Simulation summary

We ran DFT-r2SCAN on VGe2 (vanadium digermanide) in I4/mmm, No. 139 and found that its interband part of Im ε(ω) at a photon energy of 3 eV is 25 and its interband part of Im ε(ω) at a photon energy of 5 eV is 24.
We ran r²SCAN+rVV10 on Mg2In2Bi in P-1, No. 2 and found that its perceptual lightness L* is 90, its CIELAB a* is 0.00, its CIE 1976 b* coordinate is -2 and its colour coordinate C* (CIELAB) is 2.